formula & symmetry & case & theory & remark & result \\
\hline
initially bare Si0.5Ge0.5(100), with buckled dimers (p(2×2)), after adsorbing 4.9 F per nm² & - & reaction F(g) → F(surface), 1.23 nm² cell & r2SCAN+rVV10 & this method missed its lab check on metals; a rebuilt layer, which a real surface needn't reach; one random arrangement of the alloy & average ΔE of reaction over the coverage range from zero to the present coverage -5.35 eV \\
surface reaction C$_2$H$_5$* → CH$_3$CH* + H* on the Ni-terminated δ-Ni$_2$Si(100) surface (axes b < a < c) & - & - & rev-vdW-DF2 & - & carbon-hydrogen distance in the activated complex (bond being broken) 1.99 Å; magnitude of the imaginary frequency at the transition state in the rigid-slab approximation 330 cm-1; net atomic Bader charges summed over the adsorbate in the transition state -0.77 e; ZPVE correction to the forward barrier height -0.13 eV \\
the gas-phase reaction Zr(tBu)(NMe2)3 → Zr(NMe2)3 + tBu & - & - & a collision-limit estimate on ωB97M(2)//PBE0-D3(BJ) & not checked against measurements & upper limit of log10 k∞ (k∞ in s⁻¹) at 200 °C -8.7; upper limit of log10 k∞ (k∞ in s⁻¹) at 300 °C -3.7; upper limit of log10 k∞ (k∞ in s⁻¹) at 400 °C -0.1 \\
Si(100)-(2×1), with one H on each dimer atom & - & band of the umbrella of CH3 bonded to O (mixed with the antisymmetric deformation of CH3 bonded to O; 3 modes per cell) at the reacting site after the step Si-H* + Si(nPr)(OMe)3 → Si-Si(nPr)(OMe)2* + MeOH, 1.2 nm² cell & GGA-PBEsol & the product may have lower forms & intensity-weighted harmonic frequency ΣI_iω_i/ΣI_i 1395 cm-1 \\
gas-phase dissociative electron attachment e⁻ + ZrCp2Cl2 → ZrCpCl2⁻ + Cp & - & - & PBE0-D3(BJ)//ωB97X-D3(BJ) & not checked against measurements; a ground state's spin is unsure & thermodynamic threshold energy at 0 K 2.70 eV \\
a-InGaZnO (In:Ga:Zn = 3:2:1) & - & O atom (bonded to 2 In and 1 Ga; 2.00 Å from the defect) at interstitial H (charge +1; as a hydroxyl; nearest metals In at 2.6 Å, Ga at 2.6 Å, In at 2.8 Å, In at 3.1 Å and In at 3.1 Å) & LAK on r2SCAN geometries & such values missed their lab check; a learned potential made the glass; includes a lasting rearrangement of the glass & ¹⁷O C_Q 4.38 MHz \\
amorphous In-Ga-Zn oxide (In:Ga:Zn = 5:1:3) & - & Ga atom (neighbours O at 1.94, 1.97, 2.00, 2.02, 2.06 and 2.20 Å; nearest metal Zn at 2.87 Å), defect-free, quenched sample 4 & HSE06 ΔSCF on r2SCAN geometries & not checked against measurements; a learned potential made the glass & Ga 2p binding energy relative to the average for gallium in the defect-free film -0.20 eV \\
reaction Sc(cyclo[C(CH2)CHCHCHCH])* → Sc* + cyclo[C(CH2)CHCHCHCH]* on Al/Sc-terminated Al3Sc(111) precovered with 12.1 N per nm² & - & 1.16 nm² cell & optB88-vdW//rev-vdW-DF2 & the same calculation in rev-vdW-DF2 missed its lab check on clean surfaces' barriers; the layer has a lower arrangement that the search missed; the surface itself rearranges; counts from the reactant's rearranged layer; the top may be too high, as its layer is in a higher form than the reactant's; may include a further rebuilding of the surface & ΔΔE_TS (covered − clean, each vs. gas phase) -1.55 eV \\
formation of Mo(CH$_3$NCH$_2$)(N(CH$_3$)$_2$)3* and H* from Mo(N(CH$_3$)$_2$)4* on the (110) surface of Mo with Si preadsorbed at an areal density of 14.3 nm⁻² & - & 1.75 nm² cell & r2SCAN+rVV10//rev-vdW-DF2 & the same calculation in rev-vdW-DF2 missed its lab check on clean surfaces' barriers; it binds differently on the clean surface; the clean surface's cell may differ in width & ΔΔE_TS (covered − clean, each vs. gas phase) 3.17 eV \\
amorphous HfO2 on amorphous In3GaZn2O8 & - & O atom (bonded to 3 Hf at 2.14 to 2.24 Å and 1 In at 2.29 Å; 0.5 Å into the amorphous HfO2 from the interface) in a stack & HSE & one small model of the interface & q$_{IAO}$(O) in the ground state -0.80 e \\
wurtzite Al$_{0.75}$Sc$_{0.25}$N with substitutional Mg on 12.5% of cations, charge-compensated by N vacancies on 4.17% of the N sublattice & - & stress-free, one quasi-random Al30Sc12Mg6N46 cell & HSE & the same calculation in r2SCAN+rVV10 missed its lab check & piezoelectric coupling coefficient k$_t$^2 23.1 % \\
tetragonal ditungsten nitride & I4$_1$/amd & r2SCAN structure & LAK + Boltzmann transport with a constant mean free path & the same calculation in r2SCAN missed its lab check; the lattice has imaginary phonons at 295 K in one or more functionals & weak-field ordinary Hall coefficient at 295 K with the magnetic field along the a axis -2.21 ×10⁻¹⁰ m³/C; ordinary Hall coefficient R$_0$ in the low-field limit (T = 295 K, H ∥ c, negative for electrons) -1.29 ×10⁻¹⁰ m³/C; 295 K ordinary Hall coeff. (low field, avg. over directions, − for electrons, + for holes) -1.90 ×10⁻¹⁰ m³/C \\
a-InGaZnO$_4$ (low density, 4.75 g/cc) & - & O atom (bonded to 2 Ga and 1 Zn; 3.44 Å from the defect) at interstitial H (charge -1; as a hydroxyl; nearest metals Ga at 2.6 Å, In at 2.9 Å, In at 3.0 Å, Ga at 3.8 Å and Zn at 3.8 Å) & LAK on r2SCAN geometries & such values missed their lab check; a learned potential made the glass; metals trap two of the electrons, and in HSE06 such forms are almost never as stable as charge +1 & ¹⁷O C_Q 4.98 MHz \\
monoclinic hafnium oxide & P2$_1$/c & fluorine–silicon defect pair (F$_{\mathrm{O}}$–Si$_{\mathrm{Hf}}$), charge -1, on the O site with 4 Hf at 2.14 to 2.25 Å, atom: Hf with 6 O at 2.00 to 2.20 Å and 1 F at 2.17 Å, 2.2 Å from the defect & HSE06 ΔSCF on r2SCAN geometries & such values missed their lab check, which had only other elements; the frozen core may make Hf's shifts 10 to 20% too large & Hf 4f core-level shift (CLS) referenced to the ideal bulk crystal -0.17 eV \\
isolated system of two neutral niobium atoms & - & lowest electronic state found, relative to the separate atoms & scalar-relativistic r2SCAN & not checked against measurements & interatomic potential energy U(r) at r = 1.3 Å 37.11 eV; interatomic potential energy U(r) at r = 1.4 Å 20.03 eV; interatomic potential energy U(r) at r = 1.5 Å 9.556 eV; interatomic potential energy U(r) at r = 1.6 Å 3.381 eV; interatomic potential energy U(r) at r = 1.8 Å -2.234 eV; interatomic potential energy U(r) at r = 2 Å -3.443 eV \\
β-gallium oxide & C2/m & gallium–oxygen divacancy (V$_{\mathrm{Ga}}$–V$_{\mathrm{O}}$), charge 0, spin 1/2, on the Ga site with 4 O at a mean 1.84 Å and the O site with 3 Ga at a mean 1.91 Å, about Cs symmetry, nucleus: Ga with 4 O at 1.82 to 1.87 Å, 4.29 Å from the atom with the most spin & PBEsol on HSE06 geometries & the isotropic part lacks core polarization & isotropic hyperfine parameter a(⁶⁹Ga) -7.39 MHz; dipolar hyperfine coupling T(⁶⁹Ga) (A∥ = A$_{iso}$ + 2T) 0.48 MHz \\